With HSE06 on r2SCAN geometries, we obtain for an O atom (bonded to 3 In and 1 Ga at 1.84 to 2.34 Å) in a-In–Ga–Zn–O with cation ratio In:Ga:Zn = 1:2:1 (undefected host, quenched structure no. 6) (remark: such values missed their lab check; a learned potential made the glass) a nuclear quadrupole coupling constant C_Q of ¹⁷O of 3.13 MHz.
Calculations on an O atom (bonded to 3 Ga; 3.06 Å from the defect) at an O vacancy (charge 0; the missing O was bonded to 2 In and 2 Ga; nearest metals Ga at 1.6 Å, In at 2.0 Å, In at 2.2 Å, Ga at 2.2 Å and Zn at 3.5 Å) in a-In–Ga–Zn–O with cation ratio In:Ga:Zn = 2:3:1 with HSE06 on r2SCAN geometries (remark: such values missed their lab check; a learned potential made the glass) yield a nuclear quadrupole coupling constant C_Q of ¹⁷O of 6.43 MHz.
With r2SCAN meta-GGA, we obtain for an O atom (bonded to 2 In and 2 Zn at 1.97 to 2.19 Å) in amorphous In-Zn oxide (In:Zn = 1:2) (defect-free, quenched sample 3) (remark: such values missed their lab check; a learned potential made the glass) a nuclear quadrupole coupling constant C_Q of ¹⁷O of 3.32 MHz and an asymmetry parameter η of the electric field gradient tensor of 0.75.
With HSE06 on r2SCAN geometries, we obtain for an O atom (bonded to 3 In; to 4 In without the defect; 1.98 Å from the defect) at an O vacancy (charge +2; the missing O was bonded to 3 In and 1 Ga; nearest metals In at 2.0 Å, In at 2.0 Å, Ga at 2.2 Å, In at 2.6 Å and Ga at 3.7 Å) in amorphous InGaO_x (In/Ga = 3/1) (remark: such values missed their lab check; a learned potential made the glass) a nuclear quadrupole coupling constant C_Q of ¹⁷O of 4.97 MHz.
With HSE06 on r2SCAN geometries, we obtain for an O atom (bonded to 3 Ga at 1.80 to 2.03 Å) in amorphous Ga2O3 (defect-free, quenched sample 8) (remark: such values missed their lab check; a learned potential made the glass) a nuclear quadrupole coupling constant C_Q of ¹⁷O of 5.19 MHz.
With r2SCAN meta-GGA, we obtain for an O atom (bonded to 4 In at 2.11 to 2.33 Å) in amorphous InZnO_x (In/Zn = 2/1) (undefected host, quenched structure no. 3) (remark: such values missed their lab check; a learned potential made the glass; the sign means little, as η is near 1) a nuclear quadrupole coupling constant C_Q of ¹⁷O of 2.24 MHz and an asymmetry parameter η of the electric field gradient tensor of 0.98.
Calculations on an O atom (bonded to 3 Ga; 2.77 Å from the defect) at an O vacancy (charge 0; the missing O was bonded to 3 Ga; nearest metals Ga at 1.4 Å, Ga at 1.6 Å, Ga at 2.3 Å, In at 3.2 Å and In at 3.7 Å) in amorphous In-Ga oxide (In:Ga = 1:2) with HSE06 on r2SCAN geometries (remark: such values missed their lab check; a learned potential made the glass; includes a lasting rearrangement of the glass) yield a nuclear quadrupole coupling constant C_Q of ¹⁷O of 6.50 MHz.
With r2SCAN meta-GGA, we obtain for an O atom (bonded to 1 In and 3 Zn; 2.58 Å from the defect) at an O vacancy holding one H (charge -1; as H on metal; the missing O was bonded to 2 In and 1 Zn; nearest metals In at 1.7 Å, Zn at 1.8 Å, In at 2.6 Å, Zn at 2.8 Å and In at 3.0 Å) in amorphous In-Zn oxide (In:Zn = 1:5) (remark: such values missed their lab check; a learned potential made the glass; it may ionize in a larger cell; metals trap two of the electrons, and in HSE06 such forms are almost never as stable as charge +1; the sign means little, as η is near 1) a nuclear quadrupole coupling constant C_Q of ¹⁷O of -3.19 MHz and an asymmetry parameter η of the electric field gradient tensor of 0.92.
Calculations on an O atom (bonded to 2 Ga and 1 Zn; 3.12 Å from the defect) at an O vacancy with one H 2.8 Å away (charge -1; as H on metal; the missing O was bonded to 2 Ga and 1 Zn; the metals nearest to the vacant site are Ga at 1.5 Å, Ga at 1.5 Å, Zn at 2.6 Å, Ga at 3.5 Å and Zn at 3.5 Å) in amorphous GaZnO_x (Ga/Zn = 2/1) with r2SCAN meta-GGA (remark: such values missed their lab check; a learned potential made the glass; metals trap two of the electrons) yield a nuclear quadrupole coupling constant C_Q of ¹⁷O of 6.69 MHz and an asymmetry parameter η of the electric field gradient tensor of 0.25.
Calculations on an O atom (bonded to 1 Ga and 2 Zn at 1.80 to 1.95 Å) (the 3rd highest in coupling of 3 such) in amorphous GaZnO_x (Ga/Zn = 1/1) (undefected host, quenched structure no. 6) with HSE06 on r2SCAN geometries (remark: such values missed their lab check; a learned potential made the glass) yield a nuclear quadrupole coupling constant C_Q of ¹⁷O of 4.34 MHz.
Calculations on an O atom (bonded to 2 In and 2 Ga; 2.59 Å from the defect) at interstitial H (charge -1; as H on metal; nearest metals Ga at 1.6 Å, Ga at 2.3 Å, Ga at 2.4 Å, Ga at 2.9 Å and In at 3.2 Å) in amorphous In-Ga oxide (In:Ga = 1:5) with r2SCAN meta-GGA (remark: such values missed their lab check; a learned potential made the glass; usually not the lowest form at this charge) yield a nuclear quadrupole coupling constant C_Q of ¹⁷O of -3.18 MHz and an asymmetry parameter η of the electric field gradient tensor of 0.86.
Calculations on an O atom (bonded to 2 In, 1 Ga and 1 Zn; 2.63 Å from the defect) at interstitial H (charge +1; as a hydroxyl; nearest metals Ga at 2.4 Å, In at 2.5 Å, In at 2.5 Å, Zn at 2.7 Å and Ga at 2.9 Å) in a-In–Ga–Zn–O with cation ratio In:Ga:Zn = 1:3:2 with HSE06 on r2SCAN geometries (remark: such values missed their lab check; a learned potential made the glass) yield a nuclear quadrupole coupling constant C_Q of ¹⁷O of -2.81 MHz.
With r2SCAN meta-GGA, we obtain for an O atom (bonded to 1 In and 2 Ga; 2.88 Å from the defect) at an O vacancy (charge 0; the missing O was bonded to 3 Ga; nearest metals Ga at 2.2 Å, Ga at 2.3 Å, Ga at 2.3 Å, Zn at 2.8 Å and Ga at 3.1 Å) in a-In–Ga–Zn–O with cation ratio In:Ga:Zn = 1:4:1 (remark: such values missed their lab check; a learned potential made the glass; includes a lasting rearrangement of the glass) a nuclear quadrupole coupling constant C_Q of ¹⁷O of 6.18 MHz and an asymmetry parameter η of the electric field gradient tensor of 0.12.
Calculations on an O atom (bonded to 1 In, 1 Ga and 2 Zn; 3.72 Å from the defect) at interstitial H (charge -1; as H on metal; nearest metals Ga at 1.8 Å, In at 1.9 Å, Ga at 2.6 Å, In at 2.8 Å and Zn at 3.5 Å) in a-InGaZnO4 (cooling rate 3 K/ps) with r2SCAN meta-GGA (remark: such values missed their lab check; a learned potential made the glass; usually not the lowest form at this charge; includes a lasting rearrangement of the glass) yield a nuclear quadrupole coupling constant C_Q of ¹⁷O of 2.63 MHz and an asymmetry parameter η of the electric field gradient tensor of 0.68.
With r2SCAN meta-GGA, we obtain for an O atom (bonded to 1 Ga and 3 Zn; 2.95 Å from the defect) at an O vacancy (charge 0; the missing O was bonded to 4 Zn; nearest metals Zn at 1.5 Å, Zn at 1.8 Å, Zn at 1.9 Å, Zn at 2.5 Å and Zn at 3.3 Å) in amorphous Ga-Zn oxide (Ga:Zn = 1:5) (remark: such values missed their lab check; a learned potential made the glass) a nuclear quadrupole coupling constant C_Q of ¹⁷O of -2.84 MHz and an asymmetry parameter η of the electric field gradient tensor of 0.49.
Calculations on an O atom (bonded to 2 In and 1 Ga; 2.78 Å from the defect) at an O vacancy with one H 2.3 Å away (charge -1; as H on metal; the missing O was bonded to 1 In, 1 Ga and 1 Zn; the metals nearest to the vacant site are Ga at 1.6 Å, In at 1.8 Å, Zn at 2.6 Å, Zn at 2.9 Å and Ga at 3.4 Å) in a-In–Ga–Zn–O with cation ratio In:Ga:Zn = 2:1:1 with HSE06 on r2SCAN geometries (remark: such values missed their lab check; a learned potential made the glass; metals trap two of the electrons, and in HSE06 such forms are almost never as stable as charge +1) yield a nuclear quadrupole coupling constant C_Q of ¹⁷O of 4.43 MHz.